Formula  Space group  Case  Theory  Remark  Result
LaPtAuAl5 (010) surface  No. 44  10.9 Å thick layer  vdW-DF-cx  doubtful  density of states within about 0.2 eV of the Fermi level 0.450 states/eV per atom
Mn2FeAl3  No. 123  -  SevenNet-0 (machine-learned potential)  -  elastic constant C44 104.8 GPa; Poisson's ratio (Hill average) 0.314; longitudinal speed of sound in a polycrystal 6.504 km/s; transverse speed of sound in a polycrystal 3.388 km/s; elastic Debye temperature 489.0 K
W3ReSe4Te4  No. 44  As_Se center (next to 3 W), x_As = 12.5%  optB88-vdW  -  density of states within about 0.4 eV of the Fermi level 0.378 states/eV per atom
Mo2C (110) surface  No. 58  10.4 Å thick layer  r2SCAN+D3(BJ)-ATM  -  surface energy 3.2 J/m²